DFT results

We ran r2SCAN on r2SCAN+rVV10 geometries on an O atom (in O2; bonded to O, and to Si of the surface; accepting an H bond from N) of reacted O3 (split into H2NO (with NH2 from the slab, with no bond to the surface) and O2 (on Si)) on β-Si$_{3}$N$_{4}$(10$\bar{1}$0) slab terminated by 4.5 NH$_{2}$ and 4.5 NH per square nanometer of surface (coverage = 0.76/nm2) (remark: other products may be lower; less sure, as electrons probably drifted into a level that the hole pulls down) and found that its Bader charge on O in the core-hole state, including the charge of the hole is -0.47 e and its Bader electrons gained by the adsorbate upon core-hole creation (overestimates the charge transfer) is 0.41.

We ran r2SCAN on r2SCAN+rVV10 geometries on an O atom (in C6MoO5; bonded to C; one of 5 alike) of reacted Mo(CO)6 (split into C6MoO5 (on Al) and O (on Al)) on clean Al(111) surface (coverage = 0.91/nm2) (remark: other products may be lower) and found that its ground-state Bader charge of O is -1.17 e, its Bader charge on O in the core-hole state, including the charge of the hole is -0.73 e, its Bader electrons gained by the adsorbate upon core-hole creation (overestimates the charge transfer) is 0.66 and its range of initial-state O 1s core-level shifts among like atoms (max − min) is 0.70 eV.

When a surface O atom (bonded to 3 La, and to Al of the adsorbate; 0.8 Å below the adsorbate-free surface's top heavy atom) beside the adsorbed product of the step O-AlEt2* + H2O → O-AlEt(OH)* + C2H6 (earlier: AlEt3 monomer binds at O-H and loses Et as C2H6) on La$_{2}$O$_{3}$(0001) (hexagonal, hydroxylated, 10.0 OH/nm²) (coverage = 0.83/nm2) is calculated with r2SCAN on r2SCAN+rVV10 geometries (remark: one of several forms of this termination; the surface is metastable, as it has a lower form; the product may have lower forms; a little less sure, as it converged slowly), the Bader charge on O in the core-hole state, including the charge of the hole is -0.89 e.

We ran r²SCAN on the Sr–C complex (Sr$_{\mathrm{Zr}}$–C$_{\mathrm{O}}$) in baddeleyite (zirconia) (charge +2, on the O site with 3 Zr at 2.05 to 2.16 Å, atom: O with 1 C at 1.31 Å, 2 Zr at 2.16 to 2.35 Å and 1 Sr at 2.40 Å, 1.3 Å from the defect) and found that its ground-state Bader charge of O is -1.32 e and its change in O Bader charge relative to the perfect crystal is -0.02 e.

When N on O's site next to interstitial H in cubic Sc2O3 [Ia-3] (charge 0, atom: O with 4 Sc at 2.06 to 2.19 Å, 2.7 Å from the defect) is calculated with r²SCAN, the ground-state Bader charge of O is -1.39 e and the change in O Bader charge relative to the perfect crystal is -0.01 e.

When the vacancy–Si complex (Vac$_{\mathrm{La}}$–Si$_{\mathrm{Al}}$) in rhombohedral lanthanum aluminate [#167] (charge -2, atom: O with 2 Al at 1.85 to 1.86 Å and 3 La at 2.59 to 2.67 Å, 2.7 Å from the defect) is calculated with r²SCAN, the ground-state Bader charge of O is -1.56 e and the change in O Bader charge relative to the perfect crystal is -0.01 e.

We ran r2SCAN on r2SCAN+rVV10 geometries on an O atom (bonded to C and Ti, and to Al of the surface; one of 3 alike) of intact adsorbed Ti(OMe)4 on bare (0001) surface of α-Al$_{2}$O$_{3}$ (coverage = 0.73/nm2) and found that its ground-state Bader charge of O is -1.29 e, its Bader charge on O in the core-hole state, including the charge of the hole is -0.77 e, its Bader electrons gained by the adsorbate upon core-hole creation (overestimates the charge transfer) is 0.19 and its range of initial-state O 1s core-level shifts among like atoms (max − min) is 0.05 eV.

We ran r²SCAN on Lu on Hf's site next to Ta on Hf's site in monoclinic HfO2 [P21/c] (charge 0, atom: O with 1 Ta at 1.91 Å, 1 Hf at 2.17 Å and 1 Lu at 2.20 Å, 1.9 Å from the defect) and found that its ground-state Bader charge of O is -1.24 e and its change in O Bader charge relative to the perfect crystal is 0.06 e.

We ran r2SCAN on r2SCAN+rVV10 geometries on an O atom (bonded to O, and to Ti of the surface; one of 2 alike) of intact adsorbed O3 on TiN(111) slab capped by a complete layer of NH in place of the next N plane (coverage = 1.08/nm2) (remark: an idealized termination; at best metastable, as a reacted form is lower; a bond of the surface opens) and found that its ground-state Bader charge of O is -0.53 e, its Bader charge on O in the core-hole state, including the charge of the hole is -0.41 e and its Bader electrons gained by the adsorbate upon core-hole creation (overestimates the charge transfer) is 0.79.

We ran r2SCAN on r2SCAN+rVV10 geometries on a surface O atom (bonded to 2 Ru, and to Ti of the adsorbate; 0.4 Å above the adsorbate-free surface's top heavy atom) beside intact adsorbed TiF4 on O(2×2)/Ru(0001) surface with hcp-site O at 1/4 ML coverage (coverage = 0.99/nm2) (remark: a bond of the surface opens) and found that its ground-state Bader charge of O is -1.02 e and its Bader charge on O in the core-hole state, including the charge of the hole is -0.71 e.

When an O atom (bonded to H, and to Ta of the surface) of intact adsorbed OH on distorted, bare (100) slab of cubic TaN (coverage = 0.65/nm2) is calculated with r2SCAN on r2SCAN+rVV10 geometries (remark: the thin slab distorts; the surface is metastable, as it has a lower form), the ground-state Bader charge of O is -1.22 e, the Bader charge on O in the core-hole state, including the charge of the hole is -0.79 e and the Bader electrons gained by the adsorbate upon core-hole creation (overestimates the charge transfer) is 0.44.

We ran r2SCAN on r2SCAN+rVV10 geometries on a surface O atom (bonded to 2 Ta, and to Hf of the adsorbate; 1.9 Å below the adsorbate-free surface's top heavy atom; one of 2 alike) beside the adsorbed product of the step O-Hf(C5H5)(NMe2)2* + H2O → O-Hf(C5H5)(NMe2)(OH)* + HNMe2 (earlier: HfCp(NMe2)3 binds at O-H and loses NMe2 as HNMe2) on amorphous Ta$_{2}$O$_{5}$ with 4.7 OH groups/nm² (coverage = 0.79/nm2) (remark: one small patch, and a learned potential made the glass; the surface is metastable, as it has a lower form; the product may have lower forms) and found that its ground-state Bader charge of O is -1.27 e, its Bader charge on O in the core-hole state, including the charge of the hole is -0.79 e and its range of initial-state O 1s core-level shifts among like atoms (max − min) is 0.28 eV.